DFT results

According to r²SCAN+D3(BJ), monoclinic WReS₄ (Cm, no. 8) has a lattice constant a of 12.44 Å, a lattice constant b of 3.163 Å, a lattice constant c of 5.501 Å, a density of 7.734 g/cm³, a mean distance to the nearest neighbour of 2.385 Å and a β of the conventional cell of 98.57 °. According to GGA-PBEsol, trigonal ordered Al₀.₅Ga₀.₅N (P3m1, no. 156) has a lattice constant a of 3.146 Å, a lattice constant c of 5.096 Å, a density of 4.741 g/cm³ and a mean distance to the nearest neighbour of 1.909 Å. At the PBE+U level, orthorhombic Na₂CdFeF₇ (Imma, no. 74) shows a lattice constant a of 7.654 Å, a lattice constant b of 10.92 Å and a lattice constant c of 7.817 Å. According to r2SCAN meta-GGA, Ba2ZrPbO6 (Fm-3m) (-0.75% biaxial strain in the (111) plane) has a lattice constant a of 8.463 Å, a density of 7.332 g/cm³, a mean distance to the nearest neighbour of 2.266 Å, a shortest distance from Ba to its first shell of neighbours of 2.979 Å, a longest distance from Ba to its first shell of neighbours of 3.009 Å and a strain normal to the (111) plane of 0.576 %. At the GGA-PBEsol level, tetragonal strontium lanthanum aluminate (I4mm, no. 107) shows a lattice constant a of 3.753 Å, a lattice constant c of 12.41 Å, a density of 6.031 g/cm³ and a mean distance to the nearest neighbour of 2.075 Å. In the lab, SrLaAlO4 (tetragonal, I4/mmm) shows a density of 5.93 g/cm³. At the GGA-PBEsol level, cubic V₄FeS₈ (F-43m, no. 216) shows a lattice constant a of 9.456 Å, a density of 4.054 g/cm³ and a mean distance to the nearest neighbour of 2.243 Å. According to GGA-PBE, rhombohedral EuMnO₂ (R-3m, no. 166) (biaxially strained by -1% in the (0001) plane) (remark: not the ground state) has a lattice constant a of 3.387 Å, a lattice constant c of 16.21 Å, a density of 7.389 g/cm³, a mean distance to the nearest neighbour of 2.340 Å, a shortest distance from O to its first shell of neighbours of 2.300 Å and a longest distance from O to its first shell of neighbours of 2.459 Å. According to GGA-PBEsol, TaTi3Si3Ge (Pmm2) has a lattice constant a of 3.576 Å, a lattice constant b of 4.429 Å, a lattice constant c of 7.517 Å, a density of 6.714 g/cm³ and a mean distance to the nearest neighbour of 2.577 Å.